DFT results

When Ru5Ni (space group No. 187) ([1-100] axis strained uniaxially by +1.2%) is calculated with PBEsol (remark: without LO-TO splitting), the highest zone-center phonon is 275 cm⁻¹.
When ordered MgZnSn0.5Ge0.5O4 (space group No. 12) is calculated with PBEsol, the bulk modulus is 154 GPa.
We ran HSE06 on YPt2Pd (space group No. 123) and found that its volume is 17.1 Å³ per atom.
When NaInSnF6 (space group No. 149) is calculated with PET-MAD-S 1.6 (machine-learned potential), the lowest optical phonon at the zone centre (negative if imaginary) is 45.32 cm⁻¹.